First-principles data

compound	space group	method	phonon-screened direct-exciton binding energy E$_b$ [eV]	radius of the direct exciton with lattice screening [Å]
KHgSbSe3	P213	Pollmann-Büttner model on r2SCAN+rVV10, with the ions' screening	0.1689	6.7
CdSiSe2S	C2221	Pollmann-Büttner model on r2SCAN, with the ions' screening	0.0489	18.0